| Formula | Space group | Case | Functional | Remark | ⁹¹Zr Fermi contact term A_iso [MHz] |
|---|---|---|---|---|---|
| monoclinic ZrO2 | P21/c | Sc on Zr's site next to Ta on Zr's site, charge +1, spin 1/2, about C1 symmetry, nucleus: Zr with 7 O at 2.06 to 2.23 Å, 2.2 Å from the atom with the most spin | DD-PBE0 on HSE06 geometries | the isotropic part is numerically unsure by about 3 MHz; the isotropic part lacks core polarization | 9.78 |